## GaS multilayer of 4 layers with stacking sequence AbbA, BccB, CbbC, BccB, stacking notation starts at the bottom, capitals mark anions
rev-vdW-DF2 with spin-orbit coupling results
remark: not checked against measurements
fraction of the CBM state localized on layer 1 from the bottom: 21 %
fraction of the CBM state localized on layer 2 from the bottom: 31 %
fraction of the CBM state localized on layer 3 from the bottom: 29 %
fraction of the CBM state localized on layer 4 from the bottom: 18 %